Calculated properties

When the (111) surface of MgZr3 (space group Pm-3m) (7.7 Å film) is calculated with PBE (remark: doubtful: it includes the strain energy of another functional's geometry), the surface energy is 1.54 J/m2.
We ran PET-OMat-S (machine-learned potential) on the (001) surface of α-CrSr₂O₄ (space group I4/mmm) (19.1 Å film) and found that its surface energy is 0.52 J/m2.
When the (010) surface of SnSiO4 (space group Cmmm) (12.9 Å film) is calculated with PBE+D3, the surface energy is 1.38 J/m2.
When the (110) surface of NiPdGe₂ (space group Pmm2) (9.7 Å film) is calculated with r²SCAN (remark: doubtful: it includes the strain energy of another functional's geometry), the surface energy is 0.75 J/m2.
When the (11-20) surface of TaMoCN (space group P-6m2) (9.0 Å film) is calculated with PBEsol, the surface energy is 1.40 J/m2.
When the (110) surface of zinc-blende aluminum phosphide (13.5 Å film) is calculated with PBE+D3(BJ) (remark: doubtful: it includes the strain energy of another functional's geometry), the surface energy is 1.16 J/m2.
When the (010) surface of Ca4CTeI2 (space group C2/m) (4.2 Å film) is calculated with PBE, the surface energy is 0.39 J/m2.
When the (112̄0) surface of ilmenite-type potassium metaantimonate (11.0 Å film) is calculated with PBE, the surface energy is 0.54 J/m2.
When the (110) surface of hafnium silicate (space group I4₁/amd) (4.7 Å film) is calculated with PBEsol (remark: doubtful: it includes the strain energy of another functional's geometry), the surface energy is 1.41 J/m2.
When the (001) surface of rock-salt titanium nitride (8.5 Å film) is calculated with PBE+rVV10L (remark: doubtful: it includes the strain energy of another functional's geometry), the surface energy is 1.65 J/m2.
We ran PET-MAD-S 1.6 (machine-learned potential) on the (100) surface of Al₄Li₉ (space group P1̄) (8.7 Å film) and found that its surface energy is 0.98 J/m2.
When the (110) surface of body-centered cubic molybdenum (15.7 Å film) is calculated with WC (remark: doubtful: it includes the strain energy of another functional's geometry), the surface energy is 3.16 J/m2. In experiments on Mo (bcc, Im-3m), the mean surface energy is 2.2 J/m².
We ran LDA on the (100) surface of TiTaSi₂ (space group Cmmm) (10.5 Å film) and found that its surface energy is 2.27 J/m2.
When the (100) surface of SrAgNiAs2 (space group I-4m2) (6.4 Å film) is calculated with PET-OMat-S (machine-learned potential), the surface energy is 0.65 J/m2.
When the (100) surface of LaCo2B2 (space group I4/mmm) (3.6 Å film) is calculated with vdW-DF2 (remark: doubtful: it includes the strain energy of another functional's geometry), the surface energy is 1.85 J/m2.
When the (001) surface of rutile-type ruthenium dioxide (7.7 Å film) is calculated with WC (remark: doubtful: it includes the strain energy of another functional's geometry), the surface energy is 2.02 J/m2.
We ran rVV10 on the (100) surface of WMo (space group Cmmm) (6.3 Å film) (remark: doubtful: it includes the strain energy of another functional's geometry) and found that its surface energy is 3.86 J/m2.
We ran PET-OMAD-S (machine-learned potential) on the (112̄0) surface of Ga₂Y (space group P6/mmm) (10.6 Å film) and found that its surface energy is 1.23 J/m2.
When the (100) surface of Ga₂Sc₂Mg (space group P4/mbm) (10.8 Å film) is calculated with PBEsol, the surface energy is 1.58 J/m2.
We ran r2SCAN+D3(BJ) on the (110) surface of rock-salt tantalum carbide (4.7 Å film) and found that its surface energy is 4.06 J/m2. Experiment gives TaC (phase not stated) a mean surface energy of 1.29 J/m² (1373 K).
We ran PBE on the (112̄0) surface of nickel disilicide (space group P3̄m1) (4.3 Å film) (remark: doubtful: it includes the strain energy of another functional's geometry) and found that its surface energy is 1.17 J/m2.
We ran PET-MAD-S 1.6 (machine-learned potential) on the (010) surface of TaNbP4 (space group Cm) (4.9 Å film) and found that its surface energy is 2.11 J/m2.
We ran r²SCAN on the (010) surface of ordered Hf₀.₅Ti₀.₅N (space group C2/m) (9.3 Å film) (remark: doubtful: it includes the strain energy of another functional's geometry) and found that its surface energy is 2.89 J/m2.
We ran WC on the (110) surface of rock-salt calcium sulfide (10.0 Å film) (remark: doubtful: it includes the strain energy of another functional's geometry) and found that its surface energy is 1.02 J/m2.
When the (110) surface of TiVMnFe (space group P4mm) (4.1 Å film) is calculated with PBEsol (remark: doubtful), the surface energy is 2.90 J/m2.
When the (11-20) surface of PbSnSeTe (space group R3m) (4.4 Å film) is calculated with PBEsol, the surface energy is 0.26 J/m2.
We ran PBE on the (100) surface of NiCo₂VSi₂ (space group Pmn2₁) (7.3 Å film) and found that its surface energy is 2.24 J/m2.
We ran PBEsol on the (112̄0) surface of HgCd₂SeTe₂ (space group P3m1) (6.7 Å film) and found that its surface energy is 0.26 J/m2.
We ran PBEsol on the (100) surface of Pd2GeSi (space group Pmma) (7.3 Å film) (remark: doubtful: it includes the strain energy of another functional's geometry) and found that its surface energy is 1.03 J/m2.
When the (0001) surface of quartz (silica) (space group P3₂21) (9.1 Å film) is calculated with SevenNet-0 (machine-learned potential), the surface energy is 2.21 J/m2. Measurements on SiO2 (quartz, P3121) find a mean surface energy of 0.78 J/m² (powder).
We ran PBE on the (10-11) surface of Pd2Cu3 (space group R-3m) (7.0 Å film) and found that its surface energy is 1.56 J/m2.
When the (010) surface of TaSrNO₂ (space group Pmc2₁) (5.7 Å film) is calculated with r²SCAN (remark: doubtful: it includes the strain energy of another functional's geometry), the surface energy is 1.33 J/m2.